DFT results

The etch step (*O)2Si(OH)2 + HCl(g) + H2O(g) → (*O)2SiCl(OH) + H2O(g) + H2O(g) (HCl replacing OH, with H2O as the proton's relay) on α-quartz SiO2(0001) with 9.7 geminal silanols per nm² (1.44 nm² cell) was studied in RPBE//r2SCAN+rVV10 (remark: not checked against measurements; a proton is already shared or passed in the adsorbed state), where its co-adsorption energy of both molecules before reaction (negative if bound) equals -0.20 eV. the GeH$_3$-SiH$_3$ + OH⁻ + N(CH$_3$)$_4$⁺ reaction (aqueous, Ge-Si cleavage, SiGe cluster model) (3 more waters included explicitly, 1 mol dm⁻³ etchant with its components already associated, proceeds directly with no adduct) was studied in PBE0-D3(BJ)/SMD//B3LYP-D4 (remark: this method missed its lab check; the change with temperature is unreliable; ωB97M-V's barriers for Ge and SiGe are far above those from measured etch rates), where its log10 of the Eyring rate constant per bond (s⁻¹) at 80 °C and 1 M preassociated etchant equals -3.9. Within PBE0-D3(BJ)//ωB97X-D3(BJ), the gas-phase dissociative ionization e⁻ + ScCl2(OSiMe3) → ScCl(OSiMe3) + Cl⁺ + 2 e⁻ (remark: not checked against measurements) is found to have a thermochemical onset at 0 K of 18.19 eV. Within HSE06 on r2SCAN geometries, an O atom (bonded to 3 Ga and 1 Zn; 2.60 Å from the defect) at interstitial H (charge -1; as H on metal; nearest metals Ga at 1.6 Å, Zn at 1.8 Å, Ga at 2.8 Å, Ga at 2.9 Å and In at 3.1 Å) in amorphous indium gallium zinc oxide with an atomic ratio of In:Ga:Zn = 1:4:1 (remark: such values missed their lab check; a learned potential made the glass; usually not the lowest form at this charge; includes a lasting rearrangement of the glass) is found to have a ¹⁷O quadrupolar coupling constant C_Q of -2.59 MHz. Within r²SCAN, an extra Y atom in fluorosilicate glass (SiOF) with 7% F (q = +1 e, averaged over the simulation cells) (remark: not checked against measurements; the glass is a bond-switching model; charge or spin leaves the guest in some cells; a lower path may be missing; an electronic state is unsure) is found to have an E$_m$ for migration 10 Å away from the lowest-energy site of 2.80 eV. Si3H8 adsorbed on Si-terminated CoSi2(111) precovered with 1.3 iPr-amd per nm² (1.49 nm² cell, iPr-amd: N,N'-diisopropylacetamidinate) was studied in r2SCAN+rVV10//rev-vdW-DF2 (remark: the same calculation in rev-vdW-DF2 missed its lab check on clean surfaces; the clean surface's cell may differ in width), where its adsorption energy relative to that on the clean surface (positive = destabilized) equals 0.11 eV. Within r²SCAN, the 10 non-hydroxyl O atoms (those within 4 Å of the defect) at interstitial H (charge +1; as a hydroxyl; nearest metals Zn at 2.3 Å, In at 2.5 Å, In at 2.5 Å, In at 2.7 Å and In at 2.8 Å) in non-crystalline In-Zn oxide of metal composition In:Zn = 1:3 (remark: not checked against measurements; a learned potential made the glass; without the cell's charged background, about 0.2 eV higher per unit of positive charge) is found to have a mean initial-state ΔE$_B$(O 1s) relative to the same atoms with no defect of 0.14 eV. A pair made of a hydrogen interstitial and a substitutional titanium impurity at the hafnium site in polar orthorhombic HfO$_2$ (space group No. 29) (C1-symmetric defect with net charge +1) was studied in HSE06 at r2SCAN's lattice, where its bond length r(H–O) in the defect centre equals 0.973 Å and its H···O distance from the defect H atom to the nearest acceptor it points toward equals 1.813 Å. The reaction MeOH → OMe* + H* (dissociative adsorption) on bare GaAs(110) (1.35 nm² cell) was studied in r2SCAN+rVV10 (remark: not checked against measurements), where its adsorption energy before reaction (negative if bound) equals -1.02 eV, its overall reaction energy, from the separated reactants to the product equals -0.07 eV and its reaction energy relative to the separated reactants, product at the best site found equals -0.56 eV. Within RPBE//r2SCAN+rVV10, the reaction Zr(HCOO)4* → Zr vacancy + Zr(HCOO)4(g) at a top Zr atom (originally bonded to 6 F; already out on the surface, 6.4 Å from its lattice site) on fluorinated m-ZrO$_2$($\bar{1}$11), F areal density 18.0 × 10¹⁴ cm⁻² (for a reconstructed variant of the surface, lateral cell area 1.33 nm²) (remark: not checked against measurements; the last uptake includes an O atom's return to its site; the surface has many rebuilt forms, and lower ones may exist; the surface is metastable, as it has a lower form) is found to have an E$_{des}$(etch product) of 0.81 eV. an O vacancy near an interface of the HfO$_2$/SiO$_2$/Si(001) stack (d = 3.6 Å on the amorphous HfO$_2$ side of interface 3 (second SiO$_2$/HfO$_2$ interface), coordinated by 3 Hf) was studied in TASK (remark: one site in one model; not converged with the cell's size; a lower structure may be missing; the same calculation in HSE06 missed its lab check), where its effective correlation energy U for defect charge q = +1 equals -0.21 eV. the aqueous cleavage of the In-O bond of In(OH)2(H2O)-OGa(OH)2(H2O) (a cluster model of an oxide of In, Ga, Zn or Sn, such as IGZO or ITO) by HF with H3O⁺ (route starting with metal binding of the new group, in 1 M pre-associated etchant with 3 extra explicit solvent waters) was studied in r2SCAN-D4/SMD//B3LYP-D4 (remark: this method missed its lab check; includes the metal's uptake of water; the metal may hold too few waters; forms with a further bridge, which can be much lower, were left out), where its G(TS2) − G(separated reactants) for the In–O bond-breaking step at 25 °C equals -82.5 kJ/mol. The etch step (*Ge)2(*SiH)Ge• + CF4(g) → (*Ge)2(*SiH)GeF + CF3(g) (the dangling bond taking F from CF4) on (100) surface of Si$_{0.5}$Ge$_{0.5}$ in the 2×1 reconstruction with one H at each end of every dimer (in-plane cell area of 1.22 nm²) was studied in RPBE//r2SCAN+rVV10 (remark: r2SCAN+rVV10 missed its lab check on barriers; one random arrangement of the alloy; semilocal DFT tends to lower or remove radicals' barriers), where its forward barrier from the adsorbed state equals 1.16 eV, its transition state energy E$_{TS}$ referenced to the free reactants equals 1.34 eV, its ΔE‡_rev (adsorbed products → TS) equals 0.54 eV and its overall activation barrier including desorption (largest uphill energy difference from any state to a later one) equals 1.34 eV. a single B atom inserted into amorphous TiSi (in one cell, at the highest saddle of the easiest endless path, with nearby atoms Si 1.96, Ti 2.06, Ti 2.21, Ti 2.28, Ti 2.33 Å away, without zero-point energy) was studied in r²SCAN (remark: not checked against measurements; the chain of hops may not join up in DFT; for H in metallic glasses such barriers are mostly above the measured ones; a learned potential made the glass), where its permeation activation energy of boron per atom, relative to α-rhombohedral B equals 1.51 eV and its activation energy for diffusion equals 2.19 eV. Y migration by the vacancy mechanism in TiSi2 (space group Cmcm) (on Ti's site, paired with a vacancy of Ti, axes a < c < b) was studied in PBEsol on r2SCAN geometries (remark: the same calculation in r2SCAN missed its lab check; an upper bound), where its diffusion activation energy at constant vacancy concentration equals 5.75 eV. Within harmonic transition-state theory on RPBE//rev-vdW-DF2, the reaction HCOOH* → CHOH* + O* on Ru(0001) precovered with 1.3 hfac per nm² (1.59 nm² cell, hfac: hexafluoroacetylacetonate) (remark: an adsorbed state may be short-lived) is found to have a log10 k$_{fwd}$ (s⁻¹) at 200 °C of 1.1, a log10 k$_{fwd}$ (s⁻¹) at 300 °C of 3.0 and a log10 k$_{fwd}$ (s⁻¹) at 400 °C of 4.3. The etch step (*C)2(*CH)CH + Br(g) → (*C)2(*CH)C• + HBr(g) (Br• taking H) on diamond(100)-(2×1):H, one H on each dimer atom (cell area 1.01 nm²) was studied in r2SCAN+rVV10 (remark: not checked against measurements; without the halogen atom's spin-orbit coupling), where its reaction energy ΔE = E(separated products) − E(separated reactants) equals 0.55 eV. amorphous indium silicon oxide (In:Si = 5:1 in atomic ratio) with interstitial hydrogen (averaged over samples) was studied in HISS + transition-state theory with r2SCAN prefactors (remark: a learned potential made the glass; the activation energy is too high, to judge by measurements on In-Ga-Zn oxides), where its lg(D / cm² s⁻¹) at 100 °C, Fermi level at E$_C$, with trapping at charge -1 equals -20.3, its lg(D / cm² s⁻¹) at 200 °C, Fermi level at E$_C$, with trapping at charge -1 equals -16.3, its lg(D / cm² s⁻¹) at 300 °C, Fermi level at E$_C$, with trapping at charge -1 equals -13.7 and its lg(D / cm² s⁻¹) at 400 °C, Fermi level at E$_C$, with trapping at charge -1 equals -11.8. An O atom (neighbours Ga at 1.86 Å (which has 4 O), Ga at 1.90 Å (5 O), Ga at 2.13 Å (5 O), Zn at 2.15 Å (3 O); 3.45 Å from the defect) at an O vacancy (charge 0; the missing O was bonded to 2 Ga and 1 Zn; nearest metals Zn at 1.6 Å, Ga at 1.7 Å, Ga at 1.7 Å, Ga at 3.2 Å and Ga at 3.7 Å) in non-crystalline Ga-Zn oxide of metal composition Ga:Zn = 5:1 (1 eV broadening, energies calibrated against the measured ZnO peak) was studied in r2SCAN with a full core hole (remark: not checked against measurements; a learned potential made the glass), where its oxygen K-edge photoabsorption cross section at peak 1 of 2 equals 1.20 Mb and its peak absorption cross section at the oxygen K edge (2nd peak out of 2) equals 0.86 Mb. Within r2SCAN+rVV10, Be-substituted rocksalt CaO (4 Be_Ca per 16-f.u. cell) (quasi-random site occupation (one cell), zero-stress geometry) (remark: not checked against measurements) is found to have a ΔE vs. 0.75 rocksalt CaO + 0.25 wurtzite BeO of 306.1 meV per formula unit. GB diffusion of Bi in the Σ5 (210)[001] symmetric tilt GB of fcc Cu was studied in PBEsol (remark: the same calculation in r2SCAN missed its lab check), where its solute segregation energy from the preferred site in bulk copper (negative for binding) equals -1.86 eV. Within harmonic transition-state theory on optB88-vdW//rev-vdW-DF2, the reaction Ni(iPr-amd)2* → Ni(CH3CH(CH3)NC(CH3)NC(CH3)CH3)(iPr-amd)* + H* on Al/Ni-terminated NiAl(110) precovered with 8.5 H per nm² (1.64 nm² cell, iPr-amd: N,N'-diisopropylacetamidinate) (remark: the same calculation in rev-vdW-DF2 missed its lab check on clean surfaces' barriers; the barrier may be far too high, as the path may not begin at the reactant's lowest pose; the surface itself rearranges; may be too fast, as any rise to the separated fragments isn't counted) is found to have a log10 k$_{fwd}$ (s⁻¹) at 200 °C of 6.4, a log10 k$_{fwd}$ (s⁻¹) at 300 °C of 7.7 and a log10 k$_{fwd}$ (s⁻¹) at 400 °C of 8.6. An In atom (with a share of the trapped electrons; neighbours O at 2.21, 2.26, 2.34 and 2.54 Å; nearest metal Ga at 3.19 Å; 1.75 Å from the defect) at an O vacancy (charge 0; the missing O was bonded to 1 In, 1 Ga and 1 Zn; nearest metals In at 1.8 Å, Ga at 2.5 Å, Zn at 2.6 Å, Zn at 2.7 Å and In at 3.3 Å) in amorphous indium gallium zinc oxide with an atomic ratio of In:Ga:Zn = 3:2:1 was studied in LAK on r2SCAN geometries (remark: such values missed their lab check, which had only other elements; a learned potential made the glass; it may ionize in a larger cell), where its ¹¹⁵In NMR quadrupolar coupling parameter C_Q equals -242 MHz and its electric field gradient asymmetry parameter equals 0.44. the gas-phase reaction between GeCl$_2$ and SiCl$_3$ yielding GeCl and SiCl$_4$ by abstraction was studied in ωB97M-V//ωB97X-D3(BJ) (remark: this method missed its lab check on activation energies), where its ΔH‡(298 K) relative to separated reactants on the doublet surface equals -30.0 kJ/mol. Within PW6B95-D3(BJ)//ωB97X-D3(BJ), TaH(CH$_3$O)$_4$ + BH$_3$ → TaH$_2$(CH$_3$O)$_3$ + BH$_2$OCH$_3$ (gas-phase ligand exchange) (remark: not checked against measurements) is found to have a H(products) − H(reactants) at 298 K of -10.8 kJ/mol. A pair made of the oxygen vacancy and a substitutional aluminum impurity at the germanium site in hexagonal GeO$_2$ (charge 0, spin 1/2, about C1 symmetry, nucleus: O with 2 Ge at 1.74 Å, 4.43 Å from the atom with the most spin) was studied in HSE06, where its smallest-magnitude principal value of the ¹⁷O hyperfine tensor equals -6.55 MHz, its ¹⁷O A-tensor eigenvalue of intermediate magnitude equals -6.63 MHz, its largest-magnitude principal value of the ¹⁷O hyperfine tensor equals -9.68 MHz and its core-polarisation term of the isotropic ¹⁷O HFCC equals 0.64 MHz. Within HSE06 (partly with r2SCAN force constants) + T-matrix and Boltzmann transport, a ruthenium interstitial in Si (defect conc. 1E20/cm³, zero charge, 2 unpaired e⁻) (remark: the same calculation in r2SCAN missed its lab check; leaves out scattering by the defect's spin or reorientation; from a small supercell, whose images affect the defect strongly) is found to have a κ$_{lat}$ at 300 K with defect-induced IFC changes alone (defect mass set to zero) of 137 W/m·K. Within r²SCAN, wz-GaN:Ca,Ti with 8.33% Ca and 8.33% Ti as percentages of all cation sites (film orientation (0001), 0% biaxial strain, Ga$_{40}$Ca$_4$Ti$_4$N$_{48}$ simulation cell, one quasi-random structure) (remark: not checked against measurements) is found to have a longitudinal wave velocity along the c axis at constant electric displacement of 7.52 km s⁻¹. Within DD-RSH-CAM, a substitutional antimony impurity at the selenium site in MgZn$_3$Se$_4$ (space group No. 215) (chemically ordered alloy) is found to have a r$_{min}$(Sb–Zn), charge state q = 0 of 2.59 Å, a distance of the Sb atom from the lattice site, charge 0 of 0.14 Å, a r$_{min}$(Sb–Zn), charge state q = -1 of 2.53 Å and a distance of the Sb atom from the lattice site, charge -1 of 0.06 Å. Within LDA on r2SCAN+rVV10 geometries, a shorted capacitor of polar (Pca21) Hf0.5Zr0.5O2 (001) between Ti-ended TiN(111) electrodes (8 cation planes thick, ordered alloy, rock-salt TiN strained to fit the film, abrupt single-domain model, polarization counted from cubic fluorite, with Y in place of all the outermost cations and 1/2 O removed for each outermost cation at its top interface, polarized toward the top interface) (remark: not checked against measurements; the reference film became distorted at an interface) is found to have a change in electron barrier height at the top interface relative to the stoichiometric interface of 0.11 eV. Within PBEsol on r2SCAN geometries, a substitutional germanium impurity at the phosphorus site in MoP (space group No. 187) (remark: not checked against measurements) is found to have a Ge impurity formation energy, referenced to bulk Ge and bulk P of 1.29 eV. S on N's site next to a vacancy of Ga in wurtzite GaN (space group P63mc) (net spin 3 μB at charge +1 and 2 μB at charge 0, in a metastable form at charge 0) was studied in r²SCAN (remark: the spin is unsure), where its ΔQ (+1/0) equals 1.55 amu^½ Å and its largest atom displacement on changing charge state, +1/0 equals 0.09 Å.